First-principles data

Q: What does DFT (PBE) give for ferroelectric LiNbO3 (R3c) (+2.4% uniaxial strain along [11-20])?
A: The lowest zone-center optical phonon frequency (negative if imaginary) is 139.2 cm-1.

Q: What does PET-OMAD-S (machine-learned potential) give for TiHf2ZrSi4 (#25)?
A: The lowest zone-center optical phonon frequency (negative if imaginary) is -86.03 cm-1.

Q: What does PBE+D3(BJ) give for SnPbO2 (P4mm) (-3% biaxial strain in the (001) plane)?
A: The lowest zone-center optical phonon frequency (negative if imaginary) is 100.1 cm-1.

Task: estimate the r²SCAN+rVV10 result for Bi5AsSe3Te3 (P3m1).
Answer: lowest zone-center optical phonon frequency (negative if imaginary) 16.04 cm-1